Calculated properties

We ran B3LYP-D4/C-PCM with no outer waters on aqueous [Ni(H2O)6]²⁺ (octahedral, triplet) and found that its d_min(Ni–OH2) is 2.083 Å and its length of the longest nickel–water bond is 2.088 Å.